First-principles data

Calculations on Li2Mn3O7 in P-1, triclinic with r2SCAN+U yield a spontaneous magnetization of 0.89 T.
With r²SCAN, we obtain for VFe3Rh4 in Pmma a spontaneous magnetization of 1.23 T and a spin polarization at the Fermi level of -73 %.
With r²SCAN, we obtain for Ba4Sr3Ca2 in C2/m, monoclinic a spontaneous magnetization of 0.002 T and a spin polarization at the Fermi level of 15 %.
With r²SCAN, we obtain for Sr2PtAmO6 in P21/c a spontaneous magnetization of 0.42 T.
Calculations on Fe9Co7 in Pm-3m, cubic with r²SCAN yield a spontaneous magnetization of 2.45 T and a spin polarization at the Fermi level of 27 %.
Calculations on Ca8IrBi2 in C2/m, monoclinic with r²SCAN yield a spontaneous magnetization of 0.045 T and a spin polarization at the Fermi level of 61 %.
Calculations on Ti3Co2Ni in P-3m1 with r²SCAN yield a spontaneous magnetization of 0.059 T and a spin polarization at the Fermi level of 21 %.
With r²SCAN, we obtain for LiPa2UO8 in F222, orthorhombic a spontaneous magnetization of 0.077 T.